Simulation summary

Compound	Space group	Method	V/N [A^3/atom]
AuO4Ra2Sc	P4/mmm, No. 123	DFT (r2SCAN)	18
CrInO4	Cmmm, No. 65	r2SCAN+U	11
Al2La3Pd6	Im-3m, No. 229	DFT (r2SCAN)	21
HgCd2S3	Cc	r2SCAN+rVV10	25